Task: estimate the HSE06 result for calcium aluminum oxide (Ca3AlO) (space group Pm-3m, #221) (-0.5% uniaxial strain parallel to [110]).
Answer: density of states within about 0.2 eV of the Fermi level 0.509 states/eV per atom

Q: What does PBEsol give for Nb3Si2 (space group P4/mbm)?
A: The density of states within about 0.2 eV of the Fermi level is 0.669 states/eV per atom.

Q: What does TPSS give for RuRh2Al3 (space group P4/mmm)?
A: The density of states within about 0.2 eV of the Fermi level is 0.269 states/eV per atom.

Task: estimate the r²SCAN result for ScGe2SbSe5 (space group P3m1, #156).
Answer: density of states within about 0.2 eV of the Fermi level 0.159 states/eV per atom

Task: estimate the LDA result for strontium lanthanum copper arsenide (SrLaCu2As2) (space group P-3m1, #164) (at the lattice parameters of SrLaPt2As2).
Answer: density of states within about 0.2 eV of the Fermi level 0.368 states/eV per atom

Task: estimate the r²SCAN result for CaAg2In (space group Fm-3m).
Answer: density of states within about 0.2 eV of the Fermi level 0.415 states/eV per atom, mean Fermi velocity 8.418 10⁵ m/s, shear modulus (Hill average) 19.04 GPa, Young's modulus (Hill average) 51.75 GPa, elastic constant C11 76.32 GPa and elastic constant C12 53.73 GPa

Q: What does LDA give for tungsten germanide (W3Ge) (space group P4/mmm, #123)?
A: The density of states within about 0.2 eV of the Fermi level is 0.831 states/eV per atom and the mean Fermi velocity is 4.569 10⁵ m/s.

Task: estimate the LDA result for GaBNSb (space group P3m1, #156) ((0001) plane strained biaxially by +3.6%).
Answer: density of states within about 0.2 eV of the Fermi level 0.141 states/eV per atom, energy relative to the unstrained cell 32.03 meV/atom and mean in-plane stress, positive in tension 9.093 GPa

Q: What does r²SCAN give for Sn3Ge4C (space group P3m1) (at 3 GPa)?
A: The density of states within about 0.2 eV of the Fermi level is 0.130 states/eV per atom.

Task: estimate the LDA result for ScTa5 (space group P-62m).
Answer: density of states within about 0.2 eV of the Fermi level 1.236 states/eV per atom

Q: What does LDA+U give for barium silver gallium germanide (BaAg2GaGe) (space group I4mm, #107)?
A: The density of states within about 0.2 eV of the Fermi level is 0.411 states/eV per atom.

Task: estimate the rev-vdW-DF2 result for TaWSe3Te (space group P3m1, #156) ((0001) plane strained biaxially by +3%).
Answer: density of states within about 0.2 eV of the Fermi level 0.503 states/eV per atom, energy relative to the unstrained cell 22.51 meV/atom and mean in-plane stress, positive in tension 5.143 GPa

Q: What does PBEsol give for indium monoantimonide (space group I41/amd, #141)?
A: The density of states within about 0.2 eV of the Fermi level is 0.514 states/eV per atom, the Drude plasma energy (mean over directions) is 9.204 eV, the Drude plasma energy (in the basal plane) is 9.228 eV, the Drude plasma energy (along c) is 9.158 eV, the resistivity times mean free path, ρλ (mean over directions) is 7.695 10⁻¹⁶ Ω m² and the resistivity times mean free path, ρλ (in the basal plane) is 7.639 10⁻¹⁶ Ω m².

Task: estimate the r²SCAN result for gadolinium scandium carbide (Gd3ScC) (space group Pm-3m, #221) (at the lattice parameters of Gd3ScO).
Answer: density of states within about 0.2 eV of the Fermi level 0.991 states/eV per atom, spin polarisation near the Fermi level 35.00 % and largest spin moment on one atom 7.169 μB

Q: What does r²SCAN give for CrB-type YGe?
A: The density of states within about 0.2 eV of the Fermi level is 0.457 states/eV per atom and the mean Fermi velocity is 4.960 10⁵ m/s.

Q: What does optB86b-vdW give for W5MoSi2 (space group P-4m2)?
A: The density of states within about 0.2 eV of the Fermi level is 0.445 states/eV per atom.